Computed values

Task: estimate the r²SCAN+rVV10 result for WS2(0001) with a CuInS2(101) overlayer.
Answer: work of separation (WoS) 0.214 J m⁻², closest atomic contact across the interface 2.35 Å and interface dipole (ID) 0.499 eV

Task: estimate the HSE06+SOC result for the junction between GaAs1−xSbx (x = 0.375) and InxAl1−xAs (x = 0.5) on a (001) In0.375Al0.625As substrate.
Answer: conduction-band edge of In0.5Al0.5As above that of GaAs0.625Sb0.375 0.0954 eV, valence-band edge of GaAs0.625Sb0.375 above that of In0.5Al0.5As 0.606 eV, calculated band gap of GaAs0.625Sb0.375 0.766 eV and calculated band gap of In0.5Al0.5As 1.47 eV

Q: What does HSE06+SOC give for In0.375Ga0.625N/In0.125Al0.875N on ZnO(0001)?
A: The conduction-band edge of In0.125Al0.875N above that of In0.375Ga0.625N is 1.55 eV, the calculated band gap of In0.375Ga0.625N is 1.87 eV and the calculated band gap of In0.125Al0.875N is 4.15 eV.

Q: What does r²SCAN+rVV10 give for SrO(100) with a Sr(0001) overlayer?
A: The closest atomic contact across the interface is 2.59 Å and the interface dipole (ID) is 2.27 eV.

Q: What does r²SCAN+rVV10 give for Gd2O3(110) with a GaP(110) overlayer?
A: The work of separation (WoS) is 1.57 J m⁻², the closest atomic contact across the interface is 1.90 Å and the interface dipole (ID) is 2.94 eV.

Task: estimate the r²SCAN+rVV10 with HSE06 band edges result for MoTe2 on TiNBr (remark: unreliable, as it has next to no gap).
Answer: conduction-band edge of MoTe2 above that of TiNBr 0.619 eV

Task: estimate the r²SCAN+rVV10 result for CaI2(0001) with a Pt(100) overlayer, lattice match 2.
Answer: closest atomic contact across the interface 2.66 Å and interface dipole (ID) 0.914 eV

Q: What does r²SCAN+rVV10 with HSE06 band edges give for the 1L GaSe/graphite interface (remark: this method failed a lab check: a barrier's change between two contacts, against spectra)?
A: The barrier height Φ_Bn is 1.21 eV and the barrier height Φ_Bp is 1.78 eV.

Task: estimate the r²SCAN+rVV10 with HSE06 band edges result for Si3Ge(112) [diamond structure (110)] with a Si(110) overlayer.
Answer: valence-band edge of Si above that of Si3Ge -0.281 eV and conduction-band edge of Si above that of Si3Ge 0.00989 eV
As measured, the interface of Si with Si0.75Ge0.25 has a conduction band offset of 0 eV (in size, film, strained, on unstrained Si (y = 0), error 60 meV, in situ x-ray photoemission). As measured, the interface of Si0.75Ge0.25 with Si has a valence band offset of 0.13 eV (Si0.75Ge0.25's edge is the higher).

Task: estimate the r²SCAN result for ZrOsB in I41/amd.
Answer: magnetic moment per atom 0.00 μ_B/atom

Task: estimate the r²SCAN+rVV10 result for P63/mmc Os(10-10) on Fm-3m MgO(100).
Answer: closest atomic contact across the interface 2.25 Å and interface dipole (ID) 2.09 eV

Task: estimate the r²SCAN+rVV10 with HSE06 band edges result for La2Hf2O7(110) with a CuCl(110) overlayer.
Answer: valence-band edge of CuCl above that of La2Hf2O7 2.65 eV and conduction-band edge of CuCl above that of La2Hf2O7 -0.887 eV

Task: estimate the r²SCAN+rVV10 result for Fd-3m HfMo2(110) on Fm-3m MgO(100) (remark: this method failed a lab check: work of separation).
Answer: work of separation (WoS) 1.53 J m⁻²

Task: estimate the r²SCAN+rVV10 result for P42/mnm SnO2(100) on P63/mmc AgAlO2(11-20).
Answer: work of separation (WoS) 1.25 J m⁻², closest atomic contact across the interface 1.80 Å and interface dipole (ID) 1.33 eV

Q: What does r²SCAN+rVV10 with HSE06 band edges give for BaAgSb(10-10) with a BaF2(110) overlayer, lattice match 2?
A: The valence-band edge of BaF2 above that of BaAgSb is -5.75 eV and the conduction-band edge of BaF2 above that of BaAgSb is 2.73 eV.

Task: estimate the r²SCAN+rVV10 with HSE06 band edges result for Fm-3m Au(111) on Fm-3m KI(100) (remark: this method failed a lab check: a barrier's change between two metals on one substrate).
Answer: barrier height Φ_Bn 2.62 eV and barrier height Φ_Bp 2.09 eV

Task: estimate the a learned potential, on a structure that it relaxed and DFT didn't result for γ-nickel orthosilicate (partner: Pd(001)).
Answer: work of adhesion to Pd(001) from a machine-learning potential (structure relaxed with the potential, not with DFT) 1.21 J m⁻²

Task: estimate the r²SCAN+rVV10 result for InSb(110) with a PtCoO2(01-12) overlayer (remark: this method failed a lab check: work of separation).
Answer: work of separation (WoS) 1.00 J m⁻²

Q: What does r²SCAN+rVV10 give for rhombohedral LaAlO3(11-20) with a ZnTe(110) overlayer?
A: The work of separation (WoS) is 0.693 J m⁻², the closest atomic contact across the interface is 1.97 Å and the interface dipole (ID) is 0.899 eV.

Q: What does r²SCAN+rVV10 give for Rh(001) on top of Li2O(111)?
A: The interfacial distance is 1.97 Å.

Task: estimate the r²SCAN+rVV10 result for Li2S(111) with a SrF2(111) overlayer.
Answer: work of separation (WoS) 0.974 J m⁻², closest atomic contact across the interface 1.82 Å and interface dipole (ID) 0.178 eV

Q: What does GGA-PBEsol give for LuIr3Ga2 intermetallic in P6/mmm?
A: The magnetic moment per atom is 0.00 μ_B/atom.

Task: estimate the r²SCAN with HSE06's edges result for MgTa4N3 (magnesium tantalum nitride) in P-1.
Answer: Schottky barrier height for electrons φ_Bn at the GaN(10−10) contact, calculated with r2SCAN and HSE06 band-edge positions 1.94 eV and p-type Schottky barrier height on GaN(10−10) (r2SCAN with HSE06 band edges) 1.26 eV

Q: What does r²SCAN+rVV10 give for Mo(110) on top of SnO2(110)?
A: The interfacial distance is 1.51 Å.